First-principles data

Sr3PbTe4(110) (P4/mmm), 13.1 Å slab
functional: HSE06
ionization potential (IP): 4.97 eV

SrScCuSeTe2 (Cmcm), (110) surface, 7.9 Å film
functional: rev-vdW-DF2
ionization potential (IP): 4.86 eV

Ag2GeSSe2(100) (Cmc2_1), 6.1 Å slab
functional: r2SCAN+D3(BJ)-ATM
ionization potential (IP): 5.68 eV

ordered Sn0.625Ge0.375O (Pmm2), atomically thin sheet, 2 monolayers
functional: HSE06
remark: doubtful
ionization potential (IP): 4.68 eV

CuHgSI(010) (Pna2_1), 12.5 Å slab
functional: GAM
ionization potential (IP): 5.27 eV

HfSnSSe3, atomically thin sheet
functional: MS1
ionization potential (IP): 6.29 eV

MgCd2S2Te(11-20) (P3m1), 8.5 Å slab
functional: PBEsol+D3
ionization potential (IP): 5.44 eV

FrAuSe(100) (Cmcm), 10.9 Å slab
functional: PBEsol
ionization potential (IP): 4.06 eV

CsAcS2(11-20) (R-3m), 11.1 Å slab
functional: r2SCAN
ionization potential (IP): 4.08 eV

ordered In0.2Ga0.8P0.8Sb0.2(100) (Imm2), 4.0 Å slab
functional: WC
ionization potential (IP): 5.37 eV

Li2PdI6 (P-31m), atomically thin sheet, 2 monolayers
functional: SCAN
ionization potential (IP): 6.35 eV

GeSi6C(11-20) (R3m), 3.7 Å slab
functional: PBEsol
ionization potential (IP): 5.01 eV

BaScCuSe3(010) (P2_1/m), 8.0 Å slab
functional: r2SCAN
ionization potential (IP): 4.84 eV

InBiTe2(11-20) (R-3m), 9.0 Å slab
functional: LAK
ionization potential (IP): 4.13 eV

ordered Cd0.75Zn0.25S0.25Te0.75(11-20) (R3m), 11.0 Å slab
functional: PBEsol
ionization potential (IP): 5.33 eV

KNa2VSe4(100) (I-42m), 3.7 Å slab
functional: BEEF-vdW
ionization potential (IP): 5.52 eV

Al5P3As2 (C2), (100) surface, 8.8 Å film
functional: HISS
ionization potential (IP): 5.78 eV

InSbO3 (R-3), atomically thin sheet, 2 monolayers
functional: HSEsol
ionization potential (IP): 6.25 eV

PdGeS3 (Cmc21), sheet, 2 layers
functional: r2SCAN+rVV10
ionization potential (IP): 5.70 eV

TlCdInBr6, (11-20)-oriented film, t ≈ 10 Å, outermost Br atoms replaced with I
functional: r2SCAN
ionization potential (IP): 6.82 eV

ordered CdS0.6Te0.4(100) (Imm2), 8.6 Å slab
functional: HISS
ionization potential (IP): 6.55 eV

In2AlNP2 (Imm2), (010) surface, 7.9 Å film
functional: HSE06
ionization potential (IP): 4.88 eV

HgSb2 (I41/amd), (110) surface, 8.2 Å film
functional: HSE12s
ionization potential (IP): 4.50 eV

Sc2SbBi(010) (Pbcm), 3.6 Å slab
functional: LDA
ionization potential (IP): 5.27 eV